N-incorporated GeO2 on Ge(001), Ge dangling bond (backed by three Ge) (charge 0; spin moment 1 μB; 0.9 Å into the Ge from the interface; nearest its centre are Ge at 0.0 Å, Ge at 2.5 Å and Ge at 2.5 Å) in a stack; PBEsol on HSE06 geometries (remark: atoms' shifts narrowly missed their lab check; one small model of the interface); initial-state O 1s binding energy shift due to the defect, for a single atom 3.7 Å from the defect centre 0.00 eV; initial-state N 1s binding energy shift due to the defect, for a single atom 3.7 Å from the defect centre -0.07 eV; initial-state ΔBE(Ge 2p) due to the defect (avg. of 2 atoms, 3.8 Å from defect center) -0.03 eV; initial-state Ge 2p binding energy shift due to the defect, for a single atom 3.9 Å from the defect centre -0.04 eV; initial-state ΔBE(Ge 2p) due to the defect (avg. of 2 atoms, 4.0 Å from defect center) -0.04 eV; initial-state ΔBE(Ge 2p) due to the defect (avg. of 2 atoms, 4.1 Å from defect center) -0.02 eV
amorphous InGaZn4O7 capped with amorphous HfO2, Hf on Zn's site with added H (charge +3; 3.5 Å into the amorphous InGaZn4O7 from the interface; nearest its centre are H at 1.5 Å, Hf at 1.5 Å and O at 1.9 Å) in a stack; PBEsol on HSE06 geometries (remark: atoms' shifts narrowly missed their lab check; one small model of the interface; includes a wider rearrangement of the stack); initial-state O 1s binding energy shift due to the defect, for a single atom 1.9 Å from the defect centre 0.40 eV; initial-state O 1s binding energy shift due to the defect, for a single atom 2.0 Å from the defect centre 0.60 eV; initial-state O 1s binding energy shift due to the defect, for a single atom 2.2 Å from the defect centre 0.17 eV; initial-state O 1s binding energy shift due to the defect, for a single atom 2.3 Å from the defect centre 0.44 eV; defect-induced O 1s core-level binding energy shift (initial-state approximation, single atom at 2.4 Å from the defect centre, lower-valued of 2 groups there) -0.04 eV; defect-induced O 1s XPS binding energy shift in the initial-state approximation for the one atom of the higher-valued of 2 types located 2.4 Å from the center of the defect 0.03 eV